Computed values

Crystal  Functional  Remark  Hole barrier [eV]
Pm-3m Sc3InN(111) on R-3m Ge4As2Te7(0001)  r²SCAN+rVV10 with HSE06 band edges  this method failed a lab check: a barrier's change between two metals on one substrate  0.19
amorphous ZrO₂ with a crystalline Tc₃Ru overlayer, interfacial oxygen 7 nm⁻²  r²SCAN with HSE06 band edges  a learned potential made the glass; doubtful  3.029